Computed values

[r2SCAN+rVV10] KMn2HTe2 [P4/mmm]: density = 4.79 g/cm³, energy above the convex hull of competing phases = 36 meV per atom, atomization energy per atom = 3.18 eV/atom
[DFT-r2SCAN] CeTh₄O₁₀ (cerium thorium oxide) [I4/mmm], (105)-oriented surface: surface energy σ = 0.9 J m⁻²
[PBEsol+DMFT at 600 K with no U on the anions, paramagnetic, at long wavelengths] FeRh₂O₄ (iron rhodium oxide) [I4₁/amd], double counting: following, bands: pbesol, kelvin: 600, wavelength: 633: zero-frequency electronic refractive index n(0) within DMFT = 3.00
[AMSET without the carriers' screening of phonons (r2SCAN's bands fitted to HSE06's, with spin-orbit coupling)] CdGe₇Te₈ [R3m], temperature: 600, bands: hse06, carriers: holes, doping: 19: relative contribution of polar optical phonons to hole scattering in the pure crystal at 600 K = 68 %, Fröhlich scattering rate for holes in the pristine material at 600 K = 46.7 per ps, Seebeck coefficient calculated with AMSET at 600 K and a hole concentration of 10¹⁹ cm⁻³ = 349 μV K⁻¹
[DFT-r2SCAN] CdGeN₂ [I4̄2d]: V/N = 13 Å³/atom
[DFT-HSE06] Ba2Sr2Al2TaNbO12 [Pmmm]: density = 6.62 g/cm³, energy above the convex hull of competing phases = 22 meV per atom
[DFT-r2SCAN] Sc-Ti-Pd compound ScTiPd₆ [Fm3̄m]: magnetization M = 0.0 μB/atom
[DFT-r2SCAN] TbB₃O₆ [C2]: density = 4.08 g/cm³, energy above the convex hull of competing phases = 69 meV per atom
[PBEsol+DMFT at 600 K with no U on the anions, paramagnetic, at long wavelengths] spinel MnRh₂O₄, double counting: following, bands: pbesol, kelvin: 600, wavelength: 633: zero-frequency electronic refractive index n(0) within DMFT = 2.73
[DFT-r2SCAN] FeSi₂ (iron silicide) [Cmce]: E_f = -0.3 eV/atom; vs measured: formation enthalpy -19.4 kcal/mol (β-lebeauite, 298 K)
[r2SCAN+U] Ni₄MnO₅ (nickel manganese oxide) [R3̄m]: shear modulus μ = 98 GPa, Young's modulus of elasticity = 254 GPa
[Boltzmann equation in PET-MAD, on a structure that the potential relaxed and DFT didn't] MgBe₃Se₄ (magnesium beryllium selenide) [P4̄3m], temperature: 300: off-diagonal share of the lattice thermal conductivity at 300 K in an MLIP-based BTE calculation = 0.97 %, τ_4ph⁻¹/τ_tot⁻¹ for heat-carrying phonons at T = 300 K (machine-learned potential, Boltzmann equation) = 7.0 %, MFP below which phonons contribute 50% of κ_lat at 300 K (ML potential, BTE) = 103.0 nm, MLIP lattice thermal conductivity in the a direction at 300 K from the phonon BTE = 30.82 W/mK, bb component of the lattice thermal conductivity tensor at 300 K (BTE with MLIP force constants) = 30.82 W/mK, c-axis lattice thermal conductivity at 300 K from the Boltzmann transport equation with a machine-learned potential = 30.82 W/mK